First-principles data

[HSE06] AlN, carbon at the nitrogen position complexed with titanium at the aluminum position, charge -1, spin 1/2, about Cs symmetry, nucleus: Al with 1 C at 1.89 Å and 3 N at 1.90 to 1.91 Å, 3.14 Å from the atom with the most spin, mean of 2 alike (remark: the isotropic part lacks core polarization): isotropic ²⁷Al HFCC = 6.81 MHz, axial part b of the aluminum-27 hyperfine interaction (A∥ = A_iso + 2b) = 1.01 MHz